Simulation summary

formula	symmetry	case	functional	calculated band gap [eV]
Ca2 O8 Si3	C2/m, no. 12	(001) biaxial strain, ε = -0.5%	DFT-HSE06	6.4